With LAK on r²SCAN geometries, we obtain for an In atom (bonded to 5 O; 3.59 Å from the defect) at an O vacancy holding one H (charge +1; as H on metal; the missing O was bonded to 4 In; nearest metals In at 2.0 Å, In at 2.3 Å, In at 2.5 Å, In at 2.7 Å and In at 3.6 Å) in amorphous indium gallium zinc oxide with an atomic ratio of In:Ga:Zn = 2:1:1 (remark: such values missed their lab check, which had only other elements; a learned potential made the glass) a C_Q (e²qQ/h) of ¹¹⁵In of 170 MHz. With a collision-limit estimate on r²SCAN-D4//PBE0-D3(BJ), we obtain for the gas-phase reaction SiCl3(hmds) → SiCl3 + hmds (hmds: bis(trimethylsilyl)amido) (remark: not checked against measurements) a log10 of an upper bound on the high-pressure rate constant in s⁻¹ at 200 °C of -26.0, a log10 of an upper bound on the high-pressure rate constant in s⁻¹ at 300 °C of -17.7 and a log10 of an upper bound on the high-pressure rate constant in s⁻¹ at 400 °C of -11.9. With ωB97M-V//ωB97X-D3(BJ), we obtain for gaseous Si(NEtMe)(OMe) (name: (ethylmethylamido)(methoxo)silicon) (remark: not checked against measurements) an adiabatic ionization energy of 7.97 eV. Calculations on the recoil ejection of SiCl from the surface of dimerized Si(100) (2×1) carrying 6.8 Cl atoms/nm² on former H sites of an adlayer of one H per dimer atom (kick along the outward normal to the group SiCl as a whole, which has 3 Si-Si bonds to the surface and whose Si lies 1.94 Å below the highest atom, 1.18 nm² cell at 0 K) with r²SCAN molecular dynamics (remark: this method missed its lab check on differences between elements' cohesive energies; the threshold for a recoil of one of its atoms alone could be quite different) yield a min. recoil energy required for ejection of 9.29 eV and a threshold recoil energy / frozen-atom removal energy of 1.49. With LAK on r²SCAN geometries, we obtain for an H atom (neighbours Zn at 1.68 Å (which has 4 O), Zn at 1.70 Å (4 O); nearest O at 2.40 and 2.42 Å) at interstitial H (charge 0; as H on metal; nearest metals Zn at 1.7 Å, Zn at 1.7 Å, Zn at 2.6 Å, Zn at 2.7 Å and Zn at 3.0 Å) in amorphous InGaZnO4 (cooled at 270 K/ps) (remark: a learned potential made the glass; this form is never the stable one in HSE06) a ¹H isotropic hyperfine coupling constant of 515 MHz, a smallest-magnitude eigenvalue of the ¹H hyperfine matrix of 514 MHz, an A_mid(¹H) (hyperfine principal value of intermediate magnitude) of 514 MHz and a ¹H hyperfine interaction along the principal axis of strongest coupling of 516 MHz. Calculations on a free-standing (101) film of 3 cation layers cut from tetragonal (P42/nmc) HfO2 (indexed on a 3.6 × 3.6 × 5.2 Å cell, bare) with one-shot HSE06 on r²SCAN+rVV10 orbitals and geometries (remark: not checked against measurements; the k-mesh can miss a band edge) yield a two-surface average ionization energy (IE) of 7.92 eV, a mean of the top- and bottom-surface EAs of 1.81 eV and a calculated energy band gap (counting any surface states) of 6.10 eV. Calculations on a C atom (in a molecule with no bond to the surface; bonded to N and 2 C; C-N 1.36 Å, C-C 1.39 to 1.41 Å) of intact adsorbed benzotriazole on amorphous SiO2 with a surface OH density of 4.1 nm⁻² (coverage 0.69 per nm²) with r²SCAN on r²SCAN+rVV10 geometries (remark: one small patch, and a learned potential made the glass; the surface is metastable, as it has a lower form) yield a Bader atomic charge q(C) in the electronic ground state of 0.41 e, a Bader charge on C in the core-hole state, including the charge of the hole of -0.79 e and an increase in the adsorbate's Bader electron population with the core hole (an overestimate of the charge transfer) of 0.10. With ωB97M-V/SMD//B3LYP-D4, we obtain for the first transition state in the aqueous cleavage of the Si-N bond of Si(NH2)3-NHSiF3 (a cluster model of silicon nitride) by H3PO4 (3 further explicit waters, etchant at 1 mol/L, associative path; at this point: Si-O forms) a Si–N(leaving group) Wiberg bond index of 0.73, an intrinsic atomic orbital partial charge on the central silicon atom of 1.75 e, an IAO atomic charge on the departing N atom of -1.21 e and a Wiberg bond index (WBI) for the incipient Si–O bond of 0.17. Calculations on the reaction N-H* + Hf(MeCp)2Me2 → N-Hf(MeCp)2Me* + CH4 (Hf(MeCp)2Me2 = dimethylbis(methylcyclopentadienyl)hafnium) at a full inhibitor layer of acetylacetone (enol) (bound by Hacac + NH2* → C5H7O2* + NH3; 3.4 per nm²), less one molecule per cell, on a-Si3N4 with 4.3 NH2/nm² and 4.3 NH/nm² (1.16 nm² cell, gas at 10 Pa) with transition-state theory on HSE06-D3(BJ)//r²SCAN+rVV10 (remark: not checked against measurements; a spectator ligand has slipped on or left its metal; its edge-sharing tetrahedra may be unusually reactive; one patch of a glass that a learned potential made; the slab has a lower form; with estimated vibrations) yield a common logarithm of the rate coefficient for the reverse process (per second) at 250 °C of 5.5. With PBEsol ΔSCF on r²SCAN+rVV10 geometries, we obtain for an N atom (in C9H24HfN3; bonded to 2 C and Hf, and to Zr of the surface; one of 2 alike) of the adsorbed product of the step O-H* + Hf(NEtMe)4 → O-Hf(NEtMe)3* + HNEtMe on hydroxyl-covered monoclinic ZrO2(-111) with a bridging OH density of 4.5 × 10¹⁴ cm⁻² (coverage 0.75 per nm²) (remark: its lab check passed, but had no case like this; the product may have lower forms) an E_B(N 1s) (adsorbate-free surface E_vac = 0, calibrated to one experimental line) of 402.69 eV. Calculations on a C atom (in C3H9Si; bonded to 3 H and Si, and to La of the surface) of the adsorbed product of the step SiMe3(NMe2) → SiMe3* + NMe2* on bare (0001)-oriented slab of hexagonal La2O3 (coverage 0.83 per nm²) with PBEsol ΔSCF on r²SCAN+rVV10 geometries (remark: not checked against measurements; the product may have lower forms; a little less sure, as it converged slowly) yield a XPS chemical shift of C 1s with respect to C bonded to 3 H and one Si in gaseous (dimethylamino)trimethylsilane of -0.89 eV. With r²SCAN, we obtain for an In atom (bonded to 6 O; 3.60 Å from the defect) at interstitial H (charge -1; as H on metal; nearest metals In at 1.8 Å, In at 1.9 Å, In at 3.2 Å, In at 3.3 Å and In at 3.4 Å) in In2O3 in the amorphous state (remark: not checked against measurements; a learned potential made the glass; usually not the lowest form at this charge; includes a lasting rearrangement of the glass; without the cell's charged background, about 0.2 eV higher per unit of positive charge; with the core hole its sign may differ) an initial-state ΔBE(In 1s) vs. the In mean in the defect-free film of -0.54 eV and an initial-state chemical shift of the In 1s XPS binding energy from the same atom's defect-free value of -0.42 eV. Calculations on Pt3Ge (space group I4/mcm, No. 140) (r2SCAN structure) with r²SCAN + spin-orbit coupling + Boltzmann transport with a constant relaxation time (remark: the same calculation in r2SCAN missed its lab check on Hall coefficients for a constant mean free path; the lattice has imaginary phonons at 295 K in one or more functionals) yield an ordinary low-field Hall coefficient R_H for B ∥ a at 295 K (negative for electrons) of -12.5 ×10⁻¹⁰ m³/C, a low-field ordinary Hall coeff. (295 K, B ∥ c, n-type negative) of 5.69 ×10⁻¹⁰ m³/C and a direction-averaged initial slope dρ_H/dB of the ordinary Hall resistivity at 295 K (negative if electron-like) of -6.44 ×10⁻¹⁰ m³/C. Calculations on the precursor complex for the gas-phase reaction between MoOF4 and Si(OH)2(OSiH3)2 giving Mo(OSi(OH)(OSiH3)2)(OH)F4 (singlet; second reactant: a molecular model of a geminal silanol; surface modeled: silica) with ωB97X-D3(BJ) yield a S − ΣS(free reactants) at 298 K, 1 bar of -187.6 J/(mol K) and a Hirshfeld partial charge summed over the first reactant's atoms of -0.12 e. With r²SCAN+rVV10, we obtain for the reaction MoCl5 → MoCl4* + Cl* on clean (111) facet of Cu (0.88 nm² cell) a q_B(reacting Cu, TS) from Bader charge analysis of 0.16 e, a q_B(reacting Mo, TS) from Bader charge analysis of 1.49 e and a q_B(reacting Cl, TS) from Bader charge analysis of -0.55 e. With LC-ωPBE-D3(BJ)/SMD//B3LYP-D4, we obtain for the aqueous oxidation of the Si-Si bond of SiF-Si across the dimer of a nine-atom cage cut from Si(100) and capped with H (a cluster model of silicon) by HO2⁻ (3 further explicit waters, etchant at 1 mol/L, multistep oxidation) (remark: this method missed its lab check) an effective activation Gibbs energy at 25 °C (maximum rise above the lowest preceding minimum, reactants and off-path minima included) of 70.3 kJ/mol and a log10 of the per-bond transition state theory rate in s⁻¹ at 25 °C in 1 M etchant of 0.5. With optB88-vdW//r²SCAN+rVV10, we obtain for the reaction HfCp(OMe)3 → Hf(C5H5)(OMe)2* + OMe* (HfCp(OMe)3 = (cyclopentadienyl)trimethoxohafnium) on OH-terminated amorphous Ta2O5 (4.7 OH nm⁻²) (1.27 nm² cell) (remark: r2SCAN+rVV10 missed its lab check on barriers; crowded by its periodic images; one patch of a glass that a learned potential made; the saddle may be that of another motion; the slab has a lower form) an apparent barrier (transition state vs. separated reactants) of -1.72 eV. With r²SCAN, we obtain for Ta replacing Al at the peak of the γ-surface path for a 1/6[11-2] displacement on (111) in aluminum (space group Fm-3m, No. 225) a d_NN(Ta), site closest to fault plane of 2.749 Å, a Ta nearest-neighbour distance far from the fault plane of 2.807 Å and a relaxation volume far from the fault of 1.6 Å3. Calculations on Ni in place of one Si atom 3.5 Å below the Ni-terminated δ-Ni2Si(100) surface (axes b < a < c) with RPBE on rescaled rev-vdW-DF2 geometries (remark: the same calculation in rev-vdW-DF2 missed its lab check on pure metals; the clean slab may be magnetic) yield a ΔE_subst with ferromagnetic Ni(s) as source and Si(s) as sink of 1.73 eV. With PBE0-D3(BJ)/SMD//B3LYP-D4, we obtain for the aqueous cleavage of the Ge-O bond of Ge(OH)F2-OGe(OH)3 (a cluster model of GeO2) by HF2⁻ (3 further explicit waters, etchant at 1 mol/L, associative path) (remark: this method missed its lab check) a G(INT3, adduct) − G(separated reactants) at 25 °C of -38.3 kJ/mol, a TS4 Gibbs energy ΔG referenced to the separate reactants at 25 °C (Ge–O bond rupture) of -20.4 kJ/mol and a ΔG of the product complex vs. separated reactants (25 °C) of -47.9 kJ/mol. With LC-ωPBE-D3(BJ)/SMD//B3LYP-D4 with no outer waters, we obtain for the aqueous conversion of [GaCl(H2O)5]²⁺ (octahedral, singlet) to [GaCl(H2O)4]²⁺ (trigonal bipyramidal, singlet) (balanced by liquid water) (remark: not checked against measurements) a standard Gibbs energy change at 25 °C of 22.4 kJ/mol. Calculations on the surface reaction MoO2F2_ads → MoOF2_ads + O_ads on single-crystal Mo(321) with rev-vdW-DF2 (remark: this method missed its lab check; it probably has a faster way to split) yield a barrier height from the adsorbed reactant to the transition state of 0.40 eV and an energy of the activated complex relative to the reactant in the gas phase of -4.79 eV. Calculations on a 6-layer WSe2 slab with the stacking sequence AbA BcB CaC AbA BcB CaC (sites lettered from the bottom, anions in capitals) with r²SCAN+rVV10 (remark: not checked against measurements) yield a layer-layer binding energy per vdW interface of 21.93 meV/Å^2. With transition-state theory on HSE06-D3(BJ)//r²SCAN+rVV10 with a ωB97M-V cluster correction, we obtain for the reaction BH3(g) → BH2* + H* (dissociative adsorption; BH2 goes to the Sn atom and H to the Ge atom) at the two atoms of one dimer (bare Ge and bare Sn) on H/Ge(001)-(2×1), H-covered everywhere but the reaction site (2.56 nm² cell) (remark: r2SCAN+rVV10 missed its lab check on barriers) a log10[k(300 °C)/s⁻¹], starting from the adsorbed state of 11.9, a log10[k(400 °C)/s⁻¹], starting from the adsorbed state of 12.1 and a log10[k(500 °C)/s⁻¹], starting from the adsorbed state of 12.2.